Simulation summary

According to r2SCAN, Cu2O7Sr2TlY (space group Pmm2, no. 25) has a convex hull distance ΔE_hull of 0.0 meV/atom, a crystal binding energy relative to isolated atoms of 4.99 eV atom⁻¹, a density ρ of 6.79 g cm⁻³ and a DFT+SOC formation energy of -2.103 eV atom⁻¹.